Task: estimate the learned potential, on a structure that it relaxed and DFT didn't result for the (301) surface of MnPt8 in I4/mmm (slab: large).
Answer: C adsorption energy from a machine-learned potential (geometry optimized with that potential, not DFT) 1.88 eV, ML-potential ΔE_ads(CO) on the ML-relaxed, not DFT-relaxed, structure -1.59 eV and adsorption energy difference (C minus CO) from a machine-learning interatomic potential at its own optimized geometry without DFT reoptimization 3.47 eV

Task: estimate the learned potential, on a structure that it relaxed and DFT didn't result for the (110) surface of quaternary Heusler VFeCoAl in F-43m (slab: large).
Answer: C adsorption energy from a machine-learned potential (geometry optimized with that potential, not DFT) 1.367 eV, ML-potential ΔE_ads(CH3) on the ML-relaxed, not DFT-relaxed, structure -0.05 eV and adsorption energy difference (C minus CH3) from a machine-learning interatomic potential at its own optimized geometry without DFT reoptimization 1.41 eV